Computed values

compound, symmetry, system, theory, result
Ru3PrB2, P6/mmm, biaxially strained by -3% in the (0001) plane, PBEsol, ε_⊥ (normal to the (0001) plane) 2.563 %
vacancy-ordered double perovskite cesium hexachlorotitanate, -, at a pressure of 2 GPa, TPSS, conduction-band effective mass 2.46 m_0